Simulation summary

PBEsol (partly with r²SCAN force constants) + T-matrix and Boltzmann transport run on zinc blende silicon carbide, C-site La, charge +3, La relaxed off the site, no free-carrier scattering, 1e20 defects/cm³, 300 K, relaxation-time approximation (remark: the same calculation in r2SCAN missed its lab check on dopants that give free carriers; the defect's scattering is probably a little low; may not be converged in the phonon mesh; from a small supercell, whose images affect the defect strongly) finished: cut-off frequency below which phonon modes account for 50% of the lattice heat conduction = 1.8 THz, phonon mean free path Λ corresponding to a normalized cumulative thermal conductivity of 50% = 1500 nm